gaseous SiFBr2I (name: dibromofluoroiodosilane) was studied in ωB97X-D3(BJ), where its angle between the Si–F and Si–I bonds equals 109 deg.